Calculated properties

According to r2SCAN meta-GGA, B2 HfPd(110) surface (HfPd termination above HfPd) has an average surface energy of 1.50 J/m² and a mean tensile surface stress averaged over in-plane directions of 3.9 N/m.
At the HSE06 hybrid DFT level, chlorine on the oxygen site (Cl<sub>O</sub>) in BaSr<sub>2</sub>O<sub>3</sub> [P-3m1, trigonal] (1b (0, 0, 0.5)) (remark: further charges may be stable) shows a (0/1+) defect level above the top of the valence band of 4.14 eV and a donor ionization energy (0/1+) of 0.01 eV.
According to r2SCAN meta-GGA, the (10-11) surface of Sc4SeS2 [R-3m] (ending in S over Sc and Se) has a work function φ of 3.6 eV.
According to r2SCAN+U, a disordered solid solution of In<sub>2</sub>V<sub>0.25</sub>Ti<sub>0.75</sub>O<sub>5</sub> [Pnma, orthorhombic] has an E<sub>form</sub> of -2.4 eV per atom.